ωB97M-V/SMD//B3LYP-D4 gives the aqueous cleavage of the Si-C bond of SiF3-C≡CH (a cluster model of a low-k film, as made or after a plasma) by OH⁻ (3 additional explicit water molecules, 1 M etchant, associative mechanism) (remark: this method missed its lab check; in ωB97M-V/SMD it lies below a neighboring minimum, so is no barrier from that side) a ΔG‡ of TS3 (step with 2 H transfers) with respect to the separated reactants at 25 °C of -18.8 kJ/mol. ωB97M-V/SMD//B3LYP-D4 gives the aqueous cleavage of the Si-Si bond of Si(SiH3)F2-SiH3 (a cluster model of silicon) by F⁻ (1 further explicit water, etchant at 1 mol/L, associative path) (remark: this method missed its lab check; no saddle was found, so a constrained structure stands in for it; with so few waters the separated reactants lie too high, so the etchant seems too reactive) a Gibbs free energy change from the separate reactants to transition state 3 (forming the Si–O bond and transferring H) at 25 °C of 6.8 kJ/mol. ωB97M-V/SMD//B3LYP-D4 predicts that the aqueous cleavage of the Si-O bond of Si(OSiH3)(OH)F-OSiH3 (a cluster model of SiO2) by H3PO4 with H3O⁺ (3 further explicit waters, etchant at 1 mol/L, its parts already together, associative path) (remark: this method missed its lab check; in ωB97M-V/SMD it lies below a neighboring minimum, so is no barrier from that side) has a Gibbs energy ΔG of the Si–O bond-breaking transition state TS3 at 25 °C referenced to infinitely separated reactants of 65.2 kJ/mol. ωB97M-V/C-PCM//B3LYP-D4 predicts that Si–N bond cleavage by aqueous HF₂⁻ in the silicon nitride cluster model Si(NHSiH₃)F₂-NHSiH₃ (3 additional explicit water molecules, 1 M etchant, associative mechanism) (remark: this method missed its lab check) has a Gibbs free energy of TS3 (Si-O bond formation) relative to the separated reactants at 25 °C of 29.0 kJ/mol, a Gibbs free energy of the fourth intermediate (adduct) relative to the separated reactants at 25 °C of 7.1 kJ/mol and a relative Gibbs free energy of transition state 4 at 25 °C (Si–N bond cleavage and H transfer, separated reactants = 0) of 8.3 kJ/mol.